Computed values

Ac4Cd4AsP3O4 (I4mm) by SevenNet-0 (machine-learned potential) → G<sub>VRH</sub> 30.06 GPa, Young's modulus E in the Hill approximation 79.74 GPa, highest zone-center phonon frequency of the computed cell 495.6 cm^-1, enthalpy of mixing ΔH<sub>mix</sub> from the P4/nmm end members AcCdPO and AcCdAsO 3.468 meV atom⁻¹, VRH Poisson's ratio 0.327, longitudinal sound velocity v<sub>l</sub> (polycrystalline) 3.919 km/s
CdGeO<sub>3</sub> (001) (C2/c, no. 15), 10.5 Å film by r2SCAN meta-GGA → calculated lowest direct band-gap energy E<sub>dir</sub> 1.957 eV